Simulation summary

ordered Sr₀.₅Ca₀.₅Bi₂O₄ (Cm, monoclinic)
functional: r2SCAN+D3(BJ)
a: 19.14 angstrom
lattice parameter b: 4.284 angstrom
lattice parameter c: 5.961 angstrom
ρ: 7.440 g cm⁻³
⟨d_NN⟩: 2.113 angstrom
angle β between the conventional lattice vectors a and c: 94.44 °

RbAlC2O6 (R-3)
functional: r²SCAN
average electron effective mass: 1.39 m0

GeSb₂Se₄ (R3̄m, rhombohedral), ε_[0001] = -0.75%, uniaxial
functional: r2SCAN+rVV10
calculated minimum direct band gap: 0.235 eV

WCuPtNi (I-4m2)
functional: r2SCAN+rVV10
average DOS within approximately ±0.2 eV of the Fermi level: 0.707 states/eV per atom
average Fermi velocity: 3.017 10⁵ m/s

ordered Ba₀.₅Sr₀.₅S₀.₅Te₀.₅ (R3m, rhombohedral)
functional: rSCAN
atomic volume: 35 A^3/atom

IrAg₂Cu₃ (P2/m, monoclinic)
functional: r²SCAN
formation energy: 0.2 eV/atom

TaTiMo2 (Cmmm), on the lattice of TaWMo2
functional: PBEsol
electron-phonon coupling constant λ: 0.796
mean free path of electrons at 300 K: 4.155 nm

palladium (R3̄m, rhombohedral)
functional: PBEsol
bulk elastic modulus: 204 GPa
observed: Pd (fcc, Fm-3m): bulk modulus 180.8 GPa

MgCuPdAu (Pmmm, orthorhombic), using the MgPtPdAu cell parameters
functional: r²SCAN
average DOS within approximately ±0.2 eV of the Fermi level: 0.248 states/eV per atom
average Fermi velocity: 8.412 10⁵ m/s
polarization-averaged intraband plasma energy: 5.937 eV
bulk resistivity × MFP, directional mean: 14.38 10⁻¹⁶ Ω m²

Fe₂MnPd (Cmmm, orthorhombic)
functional: PBEsol+SOC
remark: not the ground state
average DOS within approximately ±0.2 eV of the Fermi level: 1.470 states/eV per atom
maximum site-projected spin moment: 2.671 μ_B
max. abs. orbital moment on a single atom: 0.056 μ_B

MgCd₂O₃ (P3̄m1, trigonal), biaxial ε_∥ = +1.5%, (0001) plane
functional: r²SCAN
min. optical phonon freq. at Γ (imag. as negative): 97.21 cm⁻¹
direction-averaged lattice contribution to the thermal conductivity at 300 K: 5.331 W m-1 K-1
lattice contribution to the thermal conductivity normal to the c axis at 300 K: 5.293 W m-1 K-1
lattice contribution to the c-axis thermal conductivity at 300 K: 5.405 W m-1 K-1
lattice thermal conductivity (κ_xx + κ_yy + κ_zz)/3 at 300 K with one isotope per element: 5.404 W m-1 K-1

MnCo5Pd2 (I4/mmm)
functional: MACE-MPA-0 (machine-learned potential)
min. optical phonon freq. at Γ (imag. as negative): -29.69 cm⁻¹

BeHgS₂ (Cm, monoclinic)
functional: PBEsol
average electron effective mass: 0.19 m0

spinel cadmium aluminate
functional: PET-MAD-S 1.6 (machine-learned potential)
atomic volume: 11 A^3/atom

KBaHgSb (F-43m)
functional: r²SCAN
harmonic average of the effective mass of holes over crystal directions: 0.417 m0

ordered Sn₀.₅Ge₀.₅S₂ (Cmmm, orthorhombic)
functional: r²SCAN
calculated VBM–CBM gap: 0.0 eV

chalcopyrite magnesium silicon arsenide (I4̄2d, tetragonal), biaxial ε_∥ = -3%, (001) plane
functional: LDA
remark: without LO-TO splitting
maximum zone-center phonon frequency (no LO-TO splitting): 400 cm⁻¹

Hf₂TiSiC₄ (P3m1, trigonal)
functional: SevenNet-l3i5 (machine-learned potential)
remark: without LO-TO splitting
maximum zone-center phonon frequency (no LO-TO splitting): 794 cm⁻¹

YPdRhGe₂ (I4̄m2, tetragonal)
functional: PBEsol
remark: without LO-TO splitting
maximum zone-center phonon frequency (no LO-TO splitting): 275 cm⁻¹

TaNbVN₃ (Cm, monoclinic)
functional: SCAN+rVV10
average DOS within approximately ±0.2 eV of the Fermi level: 0.089 states/eV per atom

SnGeSi₄ (I4̄m2, tetragonal), [110], [001] shear strain component = +1.2%
functional: WC
ΔE vs. the undeformed cell: 0.618 meV/atom
shearing stress: 0.715 GPa

Nb₃Mo₂Ru (P4/mmm, tetragonal)
functional: SCAN+rVV10
average DOS within approximately ±0.4 eV of the Fermi level: 0.581 states/eV per atom

CsNaCrCl6 (P312), on the lattice of CsNaMoCl6
functional: HSE12s
calculated VBM–CBM gap: 0.0 eV

Au4Pd3 (I4/mmm)
functional: SevenNet-l3i5 (machine-learned potential)
c44: 41.26 GPa
Poisson's ratio (Voigt–Reuss–Hill average): 0.403
aggregate compressional wave velocity V_P: 3.307 km/s
isotropic aggregate V_S: 1.335 km/s
Debye temperature from elastic constants: 175.3 K

Zr₄PtCu (I422, tetragonal)
functional: r²SCAN
bulk resistivity at room temperature: 80 μΩ-cm

Y₂GeSe (R3̄m, rhombohedral)
functional: HSE06
average DOS within approximately ±0.4 eV of the Fermi level: 0.149 states/eV per atom

Ba₂TlInSb₂ (Cm, monoclinic)
functional: PBEsol
remark: doubtful
mean electronic dielectric constant ε_∞: 15.23
n_∞ (orientational average): 3.902

Nb₈Hf (I4/mmm, tetragonal)
functional: rev-vdW-DF2
average DOS within approximately ±0.2 eV of the Fermi level: 1.502 states/eV per atom

CdSiGeO₅ (C2/c, monoclinic)
functional: PBEsol
atomic volume: 11 A^3/atom

Ti₄Zn (I4/mmm, tetragonal)
functional: PBEsol
min. optical phonon freq. at Γ (imag. as negative): 111.7 cm⁻¹
phonon-limited basal-plane resistivity at 300 K: 48.62 μΩ-cm
c-axis electron-phonon resistivity at 300 K: 92.32 μΩ-cm
electron-phonon coupling constant λ: 0.830
mean free path of electrons at 300 K: 2.137 nm

Al₃Bi₂SbO₆ (C2/m, monoclinic)
functional: LDA
average DOS within approximately ±0.4 eV of the Fermi level: 0.145 states/eV per atom
highest Gamma-point phonon wavenumber of the calculated cell: 614.1 cm⁻¹

Mg₃Hg₃S₄Te₂ (P3m1, trigonal)
functional: PBEsol
formation energy: -0.6 eV/atom